DFT results

When a surface W atom (bonded to 10 W, and to Ru of the adsorbate; level with the adsorbate-free surface's top heavy atom; one of 2 alike) beside intact adsorbed RuCp2 on adsorbate-free W (110) facet (coverage 0.88 per nm²) is calculated with r²SCAN+rVV10 (remark: partly dissociated, with a bond stretched by over 18%), the W-W bond length (min) is 2.70 angstrom, the maximum W–W bond length is 3.29 angstrom and the W–Ru bond length to the adsorbate is 2.49 angstrom.